Compound & Space group & Case & Method & Remark & Result \\
\hline
H-terminated Si(110) & - & band of the Si-H stretch of SiH bonded to Ge and two Si (2 modes per cell) at the reacting site before the step H* + H* → H2(g) (at two bonded surface atoms (Si-H and Ge-H)), 1.3 nm² per periodic cell & r²SCAN+rVV10 & - & harmonic wavenumber (intensity-weighted mean) 2152 cm-1; anharmonic wavenumber (Morse estimate) 2072 cm-1; harmonic wavenumber with D in place of H 1547 cm-1 \\
quartz (SiO$_2$) & P3$_2$21 & H–vacancy defect pair (H$_{i}$–Va$_{Si}$), charge -1, C1 symmetry, local vibrational mode: the highest of 3, mainly a stretch of O-H & DFT (r2SCAN) & may depend on the cell's size and k-points; rough, as the stretch pulls hard on its neighbours & harmonic wavenumber 2103 cm-1; harmonic wavenumber (D in place of the defect's H) 1598 cm-1; harmonic wavenumber (¹⁸O in place of ¹⁶O at an O 1.06 Å from the defect's H) 2090 cm-1 \\